Simulation summary

Calculations on La2PdSn2 (C2/m) with r²SCAN yield a density of states at the Fermi energy of 0.53 per eV per atom.
With r²SCAN, we obtain for Ni₂InP (Pmmn) an abs. cross section per particle volume (small sphere in water, 400–700 nm) of 16 μm²/μm³ and an abs. cross section per particle volume (small sphere in water, 700–1350 nm) of 5.7 μm²/μm³.
With r²SCAN, we obtain for Ba₈PtAu₂In (P2/m) a magnetic moment on the indium atom of 0.09 μB.
With r²SCAN, we obtain for BaSrPd4Ge2 (P-6m2) a Drude plasma energy ħΩ_p of 5.70 eV, a √⟨v_F²⟩ of 7.34 ×10⁵ m/s, a ρ_0 × λ of 12.1 ×10⁻¹⁶ Ω m², a plasma frequency along the direction where it is lowest of 0.96 eV, a max. plasma freq. of 6.95 eV and a best-axis ρλ of 8.20 ×10⁻¹⁶ Ω m².